Calculated properties

We ran r2SCAN+rVV10 on PtCu2P2 [Cmmm] and found that its volume is 16.2 Å³ per atom. When tetragonal InSi2SrTi [P4/mbm, no. 127] is calculated with r2SCAN, the net moment is 0.00 μB per atom. When tetragonal Be3Co4IrRh4 [P4/mmm, no. 123] is calculated with r2SCAN, the energy of formation is -0.30 eV per atom. When tetragonal GeMn2Ni2Sb [I-42d, no. 122] is calculated with r2SCAN, the largest atomic moment is 3.69 μB, the magnetisation is 0.92 T, the size of the spin polarisation at Fermi level is 34 % and the lead of parallel spins over the best other order is 163 meV per magnetic atom. When tetragonal AlInLi2Te4 [I-4, no. 82] (light: 450, lifetime: 1, gap: G0W0, bands: semilocal) is calculated with a photovoltaic cell's simulation (drift-diffusion, with G0W0's gap and AMSET on r2SCAN's bands), the cell efficiency under the laser at 450 nm is 0.00 %. We ran r2SCAN on orthorhombic Mg2MnN4Ru [C2221, no. 20] and found that its theoretical band gap is 0.00 eV. When monoclinic O5Y2Zn2 [Pc, no. 7] is calculated with r2SCAN, the theoretical band gap is 1.64 eV. We ran PBEsol on the (111) surface of VMo [Pm-3m] and found that its surface energy is 3.35 J/m². We ran r2SCAN on the (110) surface of alpha-NbO2 [I41/a] and found that its surface energy is 1.23 J/m². When monoclinic Fe2S8SiZn3 [P21, no. 4] is calculated with r2SCAN, the energy of formation is -0.73 eV per atom. We ran r2SCAN+U+rVV10 on monoclinic O6RuV2 [P21/c, no. 14] and found that its largest atomic moment is 1.13 μB, its magnetisation is 0.26 T and its lead of parallel spins over the best other order is -27 meV per magnetic atom. We ran r2SCAN+U on tetragonal AgFeO4Si [I-4, no. 82] and found that its bulk modulus is 67 GPa.